Formula & Space group & Functional & Result \\
\hline
PbGaTeO$_6$ & P$\bar{3}$1c, #163 & r²SCAN & DOS at E$_F$ 0.24 per eV per atom \\
CaCrSiO$_5$ & C2/c, #15 & r2SCAN+U & saturation magnetization 0.26 T \\